Simulation summary

monoclinic HfO₂(1̄11) hydroxylated to 2.3 bridged and 2.3 terminal OH groups/nm², Hf atom (in C2H7HfO3; bonded to 3 O, and to 2 O of the surface) of the adsorbed product of the step O-Hf(OMe)3* + H2O → O-Hf(OH)(OMe)2* + MeOH (earlier: Hf(OMe)4 monomer binds at O-H and loses OMe as MeOH), θ = 0.76 nm⁻² by r²SCAN on r²SCAN+rVV10 geometries (remark: the product may have lower forms) → Bader atomic charge q(Hf) in the electronic ground state 2.57 e, Bader charge on Hf in the core-hole state, including the charge of the hole 2.73 e, screening electrons gained by the adsorbate with the core hole (Bader count, which overstates charge transfer) 0.44